Simulation summary

the reaction tmm* → CH2C(CH)CH2* + H* on Mo(111) (tmm: trimethylenemethane) was studied in r2SCAN+rVV10//rev-vdW-DF2 (remark: not checked against measurements), where its reaction energy for separately adsorbed reactants and products equals -0.05 eV.
Within RPBE//rev-vdW-DF2, the reaction cyclo[C(CC)CHCHC(CH2)CHCH]* + O* → cyclo[C(CC)CHCHC(CH)CHCH]* + OH* on Ru(0001) (remark: not checked against measurements) is found to have a reaction energy for separately adsorbed reactants and products of 0.73 eV.